Computed values

Within LAK on r²SCAN geometries, an In atom (neighbours O at 2.06, 2.09, 2.09, 2.18 and 2.51 Å; nearest metal Zn at 3.03 Å; 3.67 Å from the defect) at an O vacancy (charge +1; the missing O was bonded to 1 In and 2 Ga; nearest metals Ga at 1.5 Å, Ga at 1.7 Å, In at 2.4 Å, In at 3.4 Å and In at 3.7 Å) in melt-quenched amorphous InGaZnO4 (quench rate 270 K/ps) (remark: not checked against measurements; a learned potential made the glass; the isotropic part lacks core polarization; this form is never the stable one in HSE06) is found to have an A_iso(¹¹⁵In) of 36.1 MHz, a principal hyperfine parameter Aii of ¹¹⁵In (smallest in magnitude) of 35.4 MHz, a middle eigenvalue of the In-115 hyperfine matrix (ordered by magnitude) of 35.9 MHz and a ¹¹⁵In hyperfine coupling tensor principal component (largest in magnitude) of 37.0 MHz.